DFT results

tetragonal intermetallic VPt8 (I4/mmm, tetragonal)
functional: r2SCAN, with faces that a learned potential relaxed and DFT didn't
formation energy of a 5 nm nanoparticle from MLIP-relaxed slabs (no DFT relaxation): -0.002 eV/atom

La7Mo7O30 (R-3)
functional: r2SCAN+rVV10, with faces that a learned potential relaxed and DFT didn't
formation energy of a 5 nm nanoparticle from MLIP-relaxed slabs (no DFT relaxation): -2.863 eV/atom

tetragonal copper mercury tin sulfide Cu2HgSnS4 (I-42m, tetragonal), face: (0 0 1)
functional: r2SCAN+rVV10, with faces that a learned potential relaxed and DFT didn't
formation energy of a 5 nm nanoparticle from MLIP-relaxed slabs (no DFT relaxation): -0.294 eV/atom

ZrTiPd (P4/nmm)
functional: r2SCAN, with faces that a learned potential relaxed and DFT didn't
formation energy of a 5 nm nanoparticle from MLIP-relaxed slabs (no DFT relaxation): -0.157 eV/atom

orthorhombic lanthanum copper silicide LaCu5Si3 (Cmcm, orthorhombic)
functional: r2SCAN, with faces that a learned potential relaxed and DFT didn't
formation energy of a 5 nm nanoparticle from MLIP-relaxed slabs (no DFT relaxation): -0.163 eV/atom

CuFeO3 (P-1)
functional: r2SCAN+U+rVV10, with faces that a learned potential relaxed and DFT didn't
formation energy of a 5 nm nanoparticle from MLIP-relaxed slabs (no DFT relaxation): -1.016 eV/atom

AgAu3In4Te8 (P1)
functional: r2SCAN+rVV10, with faces that a learned potential relaxed and DFT didn't
formation energy of a 5 nm nanoparticle from MLIP-relaxed slabs (no DFT relaxation): -0.164 eV/atom

monoclinic potassium chromium sulfide KCr3S5 (C2/m, monoclinic)
functional: r2SCAN+rVV10, with faces that a learned potential relaxed and DFT didn't
formation energy of a 5 nm nanoparticle from MLIP-relaxed slabs (no DFT relaxation): -1.075 eV/atom

orthorhombic zinc tantalum nitride Zn2TaN3 (Cmc21, orthorhombic)
functional: r2SCAN, with faces that a learned potential relaxed and DFT didn't
formation energy of a 5 nm nanoparticle from MLIP-relaxed slabs (no DFT relaxation): -0.512 eV/atom

Heusler Ni2ZrIn (Fm-3m, cubic)
functional: r2SCAN+rVV10, with faces that a learned potential relaxed and DFT didn't
formation energy of a 5 nm nanoparticle from MLIP-relaxed slabs (no DFT relaxation): -0.212 eV/atom

tetragonal thallium copper selenide TlCu4Se3 (P4/mmm, tetragonal)
functional: r2SCAN+rVV10, with faces that a learned potential relaxed and DFT didn't
formation energy of a 5 nm nanoparticle from MLIP-relaxed slabs (no DFT relaxation): -0.163 eV/atom

BaZn2O3 (Cmc21)
functional: r2SCAN, with faces that a learned potential relaxed and DFT didn't
formation energy of a 5 nm nanoparticle from MLIP-relaxed slabs (no DFT relaxation): -1.928 eV/atom

tetragonal Sr2CuCrO3S (P4/nmm, tetragonal)
functional: r2SCAN+rVV10, with faces that a learned potential relaxed and DFT didn't
formation energy of a 5 nm nanoparticle from MLIP-relaxed slabs (no DFT relaxation): -2.222 eV/atom

tetragonal HfSiO4 (I41/amd, tetragonal), face: (2 1 3)
functional: r2SCAN, with faces that a learned potential relaxed and DFT didn't
formation energy of a 5 nm nanoparticle from MLIP-relaxed slabs (no DFT relaxation): -3.305 eV/atom

monoclinic palladium selenide Pd5Se4 (P21/c, monoclinic)
functional: r2SCAN, with faces that a learned potential relaxed and DFT didn't
formation energy of a 5 nm nanoparticle from MLIP-relaxed slabs (no DFT relaxation): -0.174 eV/atom

FeSiO3 (C2/c)
functional: r2SCAN+U, with faces that a learned potential relaxed and DFT didn't
formation energy of a 5 nm nanoparticle from MLIP-relaxed slabs (no DFT relaxation): -2.377 eV/atom

orthorhombic hafnium tantalum arsenide HfTaAs (Pnma, orthorhombic)
functional: r2SCAN, with faces that a learned potential relaxed and DFT didn't
formation energy of a 5 nm nanoparticle from MLIP-relaxed slabs (no DFT relaxation): -0.483 eV/atom

delafossite CuFeO2 (R-3m, rhombohedral)
functional: r2SCAN+U, with faces that a learned potential relaxed and DFT didn't
formation energy of a 5 nm nanoparticle from MLIP-relaxed slabs (no DFT relaxation): -1.170 eV/atom

tsumoite (BiTe)
functional: r2SCAN+D4, with faces that a learned potential relaxed and DFT didn't
formation energy of a 5 nm nanoparticle from MLIP-relaxed slabs (no DFT relaxation): -0.123 eV/atom

hexagonal rhodium tantalum sulfide RhTa3S6 (P6322, hexagonal)
functional: r2SCAN+rVV10, with faces that a learned potential relaxed and DFT didn't
formation energy of a 5 nm nanoparticle from MLIP-relaxed slabs (no DFT relaxation): -0.981 eV/atom

tetragonal intermetallic CeCu4Al8 (I4/mmm, tetragonal), face: (0 0 1)
functional: r2SCAN+rVV10, with faces that a learned potential relaxed and DFT didn't
formation energy of a 5 nm nanoparticle from MLIP-relaxed slabs (no DFT relaxation): -0.167 eV/atom

monoclinic MnBO3 (C2/c, monoclinic)
functional: r2SCAN, with faces that a learned potential relaxed and DFT didn't
formation energy of a 5 nm nanoparticle from MLIP-relaxed slabs (no DFT relaxation): -2.249 eV/atom

NiIrO4 (Cmmm), face: (3 1 1)
functional: r2SCAN, with faces that a learned potential relaxed and DFT didn't
formation energy of a 5 nm nanoparticle from MLIP-relaxed slabs (no DFT relaxation): -0.845 eV/atom

orthorhombic bismuth magnesium vanadium oxide BiMg2VO6 (Cmcm, orthorhombic), face: (0 1 0)
functional: r2SCAN, with faces that a learned potential relaxed and DFT didn't
formation energy of a 5 nm nanoparticle from MLIP-relaxed slabs (no DFT relaxation): -2.382 eV/atom

ScTiSn (P4/nmm)
functional: r2SCAN, with faces that a learned potential relaxed and DFT didn't
formation energy of a 5 nm nanoparticle from MLIP-relaxed slabs (no DFT relaxation): -0.334 eV/atom

orthorhombic promethium silicide Pm3Si5 (Fdd2, orthorhombic)
functional: r2SCAN, with faces that a learned potential relaxed and DFT didn't
formation energy of a 5 nm nanoparticle from MLIP-relaxed slabs (no DFT relaxation): -0.523 eV/atom

phenacite-type Zn2GeO4
functional: r2SCAN, with faces that a learned potential relaxed and DFT didn't
formation energy of a 5 nm nanoparticle from MLIP-relaxed slabs (no DFT relaxation): -1.617 eV/atom

hexagonal yttrium indium oxide YInO3 (P63cm, hexagonal)
functional: r2SCAN, with faces that a learned potential relaxed and DFT didn't
formation energy of a 5 nm nanoparticle from MLIP-relaxed slabs (no DFT relaxation): -2.695 eV/atom

rhombohedral gadolinium copper oxide GdCuO2 (R-3m, rhombohedral)
functional: r2SCAN+U+rVV10, with faces that a learned potential relaxed and DFT didn't
formation energy of a 5 nm nanoparticle from MLIP-relaxed slabs (no DFT relaxation): -2.432 eV/atom

LaTa2Ge2 (I4/mmm)
functional: r2SCAN, with faces that a learned potential relaxed and DFT didn't
formation energy of a 5 nm nanoparticle from MLIP-relaxed slabs (no DFT relaxation): -0.269 eV/atom

Sr2MnTiO6 (Fm-3m)
functional: r2SCAN+U, with faces that a learned potential relaxed and DFT didn't
formation energy of a 5 nm nanoparticle from MLIP-relaxed slabs (no DFT relaxation): -2.883 eV/atom

monoclinic hafnium nickel arsenide Hf3Ni4As4 (Pm, monoclinic)
functional: r2SCAN+rVV10, with faces that a learned potential relaxed and DFT didn't
formation energy of a 5 nm nanoparticle from MLIP-relaxed slabs (no DFT relaxation): -0.592 eV/atom